optB88-vdW predicts that Sr2IrCoSi2 (space group P-4m2, no. 115) has a density of states within about 0.2 eV of the Fermi level of 0.558 states/eV per atom, a shear modulus (Hill average) of 34.24 GPa, a Young's modulus (Hill average) of 81.26 GPa, an elastic constant C11 of 140.1 GPa, an elastic constant C12 of 45.09 GPa and an elastic constant C13 of 26.69 GPa. PBEsol+SOC predicts that iron disilicide (space group C2/m, no. 12) (remark: doubtful: it includes the strain energy of another functional's geometry) has an energy relative to the Cmce structure of 78.49 meV/atom.